Computed values

Al1 La1 O3 (#140) (plane: (0 0 1), along: 1 1 0) was studied in DFT (r2SCAN), where its ideal shear stress τ_max equals 35.0 GPa and its shear strain at peak stress equals 26 %.

LiNi2B2 (P4/mbm) (plane: (0 0 1), along: 1 0 0) was studied in DFT (PBEsol), where its ideal shear stress τ_max equals 19.3 GPa and its shear strain at peak stress equals 20 %.

Al2 La1 O6 Pr1 (#121) (plane: (0 0 1), along: 40 1 0) was studied in DFT (r2SCAN), where its ideal shear stress τ_max equals 28.9 GPa and its shear strain at peak stress equals 21 %.